Calculated properties

According to HISS, a (100) thin film of Co3PtNi2 (film thickness ~11 Å, plane indexed on the ordered lattice, Cu replacing the outermost Ni atoms) has a calculated band-gap energy of 0.00 eV.
At the HSEsol level, a (110) slab of PbClBr (#62) (5.9 Å thick film) shows a calculated band-gap energy of 4.26 eV.
At the vdW-DF2 level, ordered HfSe1.2Te0.8 (#8) shows a calculated band-gap energy of 0.00 eV.
According to HSE06, HfTiSn (#189) has a calculated band-gap energy of 0.00 eV.
At the HSE12 level, a (110) slab of CsIF (#139) (9.3 Å thick film) shows a calculated band-gap energy of 3.69 eV.
According to HSE06, BaMgGe (Pnma) has a calculated band-gap energy of 0.43 eV.
At the AM05 level, Mn2Ru2Rh2SiGe (#115) shows a calculated band-gap energy of 0.00 eV.
According to HISS, a (11-20) slab of Sc4Pt2CuZn (#166) (9.2 Å thick film) has a calculated band-gap energy of 0.00 eV.